Within DFT-HSE06, interstitial H in amorphous In-Zn-O with an In/Zn atomic ratio of 1/5 (mean of the values at the individual sites) (remark: a learned potential made the glass; not checked against measurements; some of its traps are shallow in r2SCAN, and may ionise in a larger cell) is found to have an energy as a hydroxyl beside two trapped electrons less that as a hydride (charge -1) of -0.19 eV.